Calculated properties

In the lab, BaI2 (Pnma) shows a formation enthalpy of -605 kJ/mol, or -2.09 eV/atom (298 K). At the AM05 level, orthorhombic BaI2 in Pnma shows a formation energy of -1.8 eV per atom.